Simulation summary

| Formula | Symmetry | Functional | Energy of formation [eV/atom] |
|---|---|---|---|
| ZrTiCr2Ge2 | P21/m | r2SCAN | -0.50 |